{"formula": "Ti3Cu4", "sg": "I4/mmm", "case": "+2% biaxial strain in the (001) plane", "xc": "EAM (force field)", "remark": "without LO-TO splitting", "highest optical phonon frequency at Γ [1/cm]": 271}